DFT results

formula & symmetry & functional & distance to the next valence band of its spin [eV] \\
\hline
MnCa7N6 & Pbcn, orthorhombic & r2SCAN & 0.00 \\
InMnF3 & Pm-3m, cubic & r2SCAN+U & 0.00 \\